First-principles data

Si–N bond cleavage in SiF3-NHSi(CH3)3 (a cluster model of SiCN) by HF together with H3O⁺ in aqueous solution, 3 further explicit waters, etchant at 1 mol/L, its parts already together, associative path / ωB97M-V/SMD//B3LYP-D4 (remark: this method missed its lab check; no saddle was found, so a constrained structure stands in for it) / Gibbs energy of the first transition state relative to the separated reactants (Si-F forms and H transfer, 25 °C): 41.9 kJ/mol
Ti-N bond-breaking reaction in wet etching of an oxidized titanium nitride surface (modeled as the cluster Ti(OH)3-NH2) by aqueous HF, 3 further explicit waters, etchant at 1 mol/L, a path on which the metal first binds the new group / PBE0-D3(BJ)/SMD//B3LYP-D4 (remark: this method missed its lab check; includes the metal's uptake of water; the metal may hold too few waters) / Gibbs energy of the first transition state relative to the separated reactants (Ti-F forms, 25 °C): 7.4 kJ/mol / Gibbs energy of the intermediate relative to the separated reactants (with the bond whole and a new group other than water on the metal, 25 °C): -36.2 kJ/mol / Gibbs energy of the second transition state relative to the separated reactants (Ti-N breaks, 25 °C): -7.4 kJ/mol